DFT results

Within HSE06@PBE, the (10-10) surface of wurtzite ZnTe (space group P63mc) (14.8 Å film) is found to have an electron affinity of 3.13 eV. Experiment gives ZnTe (cubic, F-43m) an electron affinity of 3.53 eV (298 K).

Within GGA-PBEsol, a (10-11) slab of BaAg<sub>2</sub>S<sub>2</sub> (space group P-3m1, No. 164) (13.5 Å thick) is found to have an electron affinity of 3.97 eV.

A (11-20) slab of Mg<sub>2</sub>PCl (space group P-6m2, No. 187) (13.4 Å thick) was studied in LDA, where its electron affinity equals 4.13 eV.

The (001) surface of HfZrO4 (space group P21/m) (21.4 Å film) was studied in revPBE (remark: doubtful: the cells may differ in a second way, such as a distortion that only some of them made, so their differences needn't come from the stated change), where its electron affinity equals 2.10 eV.

Within GGA-PBE, a freestanding sheet of BiSbSeTe<sub>2</sub> (space group R3m, No. 160) (3-layer) (remark: doubtful) is found to have an electron affinity of 4.58 eV.

A (010) slab of In<sub>6</sub>As<sub>5</sub>Sb (space group Cm, No. 8) (19.6 Å thick) was studied in RPBE+D3, where its electron affinity equals 4.23 eV.

A (11-20) slab of CGeSi<sub>6</sub> (space group P3m1, No. 156) (7.4 Å thick) was studied in GGA-PBE, where its electron affinity equals 4.43 eV.

A (0001) slab of corundum-type In<sub>2</sub>O<sub>3</sub> (9.8 Å thick) was studied in GGA-PBE, where its electron affinity equals 5.02 eV. When In2O3 (Ia-3) is measured, the electron affinity is 4.5 eV.

Within HSE, a freestanding sheet of InGaSeTe (space group P3m1, No. 156) (3-layer) (remark: doubtful) is found to have an electron affinity of 4.18 eV.

Within RPBE, a (11-20) slab of InAlPAs (space group P3m1, No. 156) (10.3 Å thick) is found to have an electron affinity of 3.83 eV.

Within LDA, a sheet of Al3In2GaTe3Se3 (remark: doubtful) is found to have an electron affinity of 3.85 eV.

A titanium-for-antimony substitution in a sheet of BiSbTe<sub>3</sub> (substituted fraction x = 1/4) was studied in BLYP (remark: doubtful), where its electron affinity equals 3.75 eV.

Within GGA-PBE, a (010) slab of GeSiO<sub>4</sub> (space group Cmmm, No. 65) (12.4 Å thick) is found to have an electron affinity of 5.70 eV.

A (100) slab of TaNbO<sub>5</sub> (space group Pmn2<sub>1</sub>, No. 31) (3.9 Å thick) was studied in GGA-PBE, where its electron affinity equals 4.01 eV.

A (110) slab of 3C-SiC (space group F-43m, No. 216) (4.7 Å thick hydrogen-passivated film) was studied in GGA-PBE, where its electron affinity equals 2.52 eV.

A (001) slab of stishovite (SiO<sub>2</sub>) (6.7 Å thick) was studied in HSE06@PBE, where its electron affinity equals 3.98 eV. Experiment gives SiO2 (phase not stated) an electron affinity of 0.9 eV.

Within r²SCAN+D3(BJ), a sheet of SnSiS2Se2 (space group Pm) (1 layer) (remark: doubtful) is found to have an electron affinity of 5.49 eV.

The (11-20) surface of ferroelectric LiTaO3 (space group R3c) (5.1 Å film) was studied in WC, where its electron affinity equals 2.37 eV.

The (11-20) surface of Pb2TeS (space group R-3m) (4.4 Å film) was studied in GGA-PBEsol, where its electron affinity equals 3.36 eV.

A (100) slab of Cd<sub>2</sub>SSe (space group Pmn2<sub>1</sub>, No. 31) (6.2 Å thick) was studied in HSE06@PBE, where its electron affinity equals 3.69 eV.

The (010) surface of SnGe2SeTe2 (space group Cm) (4.2 Å film) was studied in GGA-PBEsol, where its electron affinity equals 4.01 eV.

A (11-20) surface slab of InAlN<sub>2</sub> (thickness ≈ 8 Å, indices referred to the ordered cell, Ga substituted for the outermost In) was studied in GGA-PBE, where its electron affinity equals 4.10 eV.

A (110) slab of chalcopyrite BeSiAs<sub>2</sub> (7.5 Å thick) was studied in GGA-PBEsol, where its electron affinity equals 4.81 eV.

Within LAK, a (100) slab of In<sub>2</sub>AlP<sub>3</sub> (space group I-4m2, No. 119) (8.1 Å thick) is found to have an electron affinity of 3.93 eV.

Within HSE06@PBE, the (100) surface of GaAlAs2 (space group Pmn21) (8.1 Å film) is found to have an electron affinity of 3.81 eV.

A (001) surface slab of Rb<sub>2</sub>CaH<sub>4</sub> (thickness ~15 Å, Cl replacing the outermost H atoms) was studied in rev-vdW-DF2, where its electron affinity equals 1.80 eV.

A freestanding sheet of In<sub>3</sub>AlGa<sub>2</sub>S<sub>3</sub>Se<sub>3</sub> was studied in GGA-PBEsol (remark: doubtful), where its electron affinity equals 4.24 eV.

The (110) surface of Na2PtH6 (space group Fm-3m) (10.2 Å film) was studied in TPSS, where its electron affinity equals 2.38 eV.

Within RPBE, a freestanding sheet of InS is found to have an electron affinity of 4.26 eV.

A freestanding sheet of HfSe<sub>2</sub> was studied in GGA-PBEsol, where its electron affinity equals 5.04 eV.

A sheet of 1T-HfS2 (space group P-3m1) (2 layers) was studied in rev-vdW-DF2, where its electron affinity equals 5.35 eV.

Within r²SCAN+D3(BJ), a (100) slab of Mg<sub>2</sub>SnSiN<sub>4</sub> (space group I-4, No. 82) (9.4 Å thick) is found to have an electron affinity of 5.15 eV.